Computed values

[PBEsol ΔSCF on r2SCAN+rVV10 geometries] hydroxylated monoclinic HfO2(001), with 7.6 bridging OH per nm², As atom (bonded to 3 H, and to Hf of the surface) of intact adsorbed AsH3, coverage 0.95 per nm² (remark: its lab check passed, but had no case like this; its calibration, in a metal, may not carry over): As 3d5/2 binding energy (referenced to the vacuum level of the adsorbate-free surface, calibrated to one measured line) = 48.02 eV